Computed values

Crystal & Space group & System & experiment & Method & Result \\
\hline
tetragonal Mn₃Pb & P4mm & - & - & DFT-r2SCAN & formation energy from the elements 0.1 eV per atom \\
Al4CO4 & Cmc21 & +6.75% shear strain between [010] and [100] & unstrained Al4CO4 (orthorhombic): refractive index 2.01 (at 589 nm, greatest principal value) & GW (G₀W₀@r2SCAN) & onset energy of strong light absorption (abs. coeff. 10/μm) 6.934 eV; reflectance at 589 nm 6.806 %; optical constant n at 589 nm 1.706; 589 nm extinction coefficient 0.000; optical constant n at 193 nm 2.030; 193 nm extinction coefficient 0.079 \\
tetragonal NbVPt₂ & P4/mmm & - & - & PET-OMat-S (machine-learned potential) & c44 141.1 GPa; ν_VRH 0.276; longitudinal acoustic velocity (polycrystalline average) 5.175 km s⁻¹; polycrystalline transverse sound velocity 2.880 km s⁻¹; elastic-constant Debye temperature T_D 383.8 K \\
orthorhombic V₅Pb & Cmmm & - & - & DFT-HSE06 & DOS within ~0.2 eV of E_F 0.548 states/eV per atom; Hill-averaged shear modulus G_H 77.89 GPa; polycrystalline Young's modulus (Hill) 204.1 GPa; ν_VRH 0.310; longitudinal acoustic velocity (polycrystalline average) 5.689 km s⁻¹; polycrystalline transverse sound velocity 2.984 km s⁻¹ \\